Calculated properties

| formula | symmetry | theory | formation enthalpy [eV atom⁻¹] | observed |
|---|---|---|---|---|
| aluminum trichloride (AlCl3) | C2/m | revPBE+D3 | -1.6 | formation enthalpy = -694 kJ/mol (298 K) |
| potassium magnesium carbonate (K2Mg(CO3)2) | R-3m | DFT (r2SCAN) | -2.1 | - |